First-principles data

* InCuBi2O2S2 (P-4m2, #115): r²SCAN+D3(BJ) ΔEf -0.63 eV/atom
* C18H12Br4 (P-1), at 8 GPa: DSH (remark: doubtful: the k-mesh, or the interpolation on it, may be too coarse) computed minimum direct band gap 1.970 eV
* Ta2WGe2 (P4/mbm): rev-vdW-DF2 ΔEf -0.01 eV/atom
* C22H12S4 (P-1, #2), at 3 GPa: LDA (remark: doubtful) hole effective mass (harmonic mean over directions) 3.632 m0
* Au8Cd3 (C2/m, #12): PBEsol ΔEf -0.14 eV/atom
* Be3Hg3SeTe5 (P3m1): r2SCAN Voigt–Reuss–Hill shear modulus 20.75 GPa, Young's modulus (Voigt–Reuss–Hill average) 54.53 GPa, elastic stiffness constant C11 71.58 GPa, elastic stiffness constant C12 32.43 GPa, elastic stiffness constant C13 31.12 GPa, elastic stiffness constant C33 115.3 GPa
* Sr2GeO2Se2 (C2/m, #12): PBEsol ΔEf -1.88 eV/atom
* SrAg4Zn (P-6m2, #187), +3% biaxial strain in the (0001) plane: SevenNet-0 (machine-learned potential) total energy per atom referenced to zero strain 8.307 meV per atom, direction-averaged in-plane stress σip (positive for tension) 1.938 GPa